We ran r2SCAN with semicore states on an O atom (bonded to 2 In and 1 Ga at 1.89 to 2.10 Å) in amorphous InGaZnO₄ (sample 3, generated by quenching, no defect introduced) (remark: such values missed their lab check; a learned potential made the glass) and found that its C_Q(¹⁷O) is 5.74 MHz.